Calculated properties

| Formula | System | Functional | Remark | Defect-induced initial-state ΔE_B(Ge 2p) for one atom at a distance of 0.0 Å from the defect center [eV] | Defect-induced initial-state ΔE_B(Si 2p) for one atom at a distance of 2.4 Å from the defect center [eV] | Defect-induced initial-state ΔE_B(Si 2p) for one atom at a distance of 2.5 Å from the defect center [eV] | Defect-induced initial-state ΔE_B(Ge 2p) for one atom at a distance of 2.5 Å from the defect center [eV] | Defect-induced initial-state ΔE_B(O 1s) for one atom at a distance of 3.1 Å from the defect center [eV] | Defect-induced initial-state O 1s binding-energy shift for one atom 3.4 Å from the defect center (lower-valued of 2 site types at that distance) [eV] |
|---|---|---|---|---|---|---|---|---|---|
| SiO2 on relaxed Si0.25Ge0.75(001) | Ge dangling bond (backed by two Si and one Ge) (charge -1; 0.7 Å into the Si0.25Ge0.75 from the interface; nearest its centre are Ge at 0.0 Å, Si at 2.4 Å and Si at 2.5 Å) in a stack | PBEsol on HSE06 geometries | atoms' shifts narrowly missed their lab check; one small model of the interface; the alloy is an ordered stand-in | -1.11 | -0.66 | -0.51 | -0.49 | -0.36 | -0.57 |